First-principles data

Task: estimate the r²SCAN result for PbHgBa (space group C2/m).
Answer: unit cell dimension a 12.22 angstrom, b lattice parameter 5.328 angstrom, cell length c 8.548 angstrom, calculated density 9.027 g cm⁻³, mean nearest-neighbour (NN) spacing 3.208 angstrom and conventional-cell β 133.9 degrees

Task: estimate the GGA-PBEsol result for Ti$_3$HfN$_4$ (space group C2/m) ((100) plane strained biaxially by -2.4%).
Answer: V/N 9.6 Å³ per atom